Simulation summary

crystal; symmetry; case; theory; remark; result
In2TeSe; Cm; -; LDA; doubtful: the gap is so narrow that the bands may be crossed or inverted; calculated electronic band gap 0.10 eV
(11-20)-oriented ordered KCl0.5Br0.5 surface; R-3m; slab thickness = 6.6 Å; PET-MAD-S 1.6 (machine-learned potential); -; surface energy 0.30 J/m^2
NiTi2; Fm-3m; -; PBEsol; -; a-axis length 5.765 Å
Cd2ZnHgSSe3; Pm; -; MACE-MPA-0 (machine-learned potential); -; formation enthalpy -0.55 eV/atom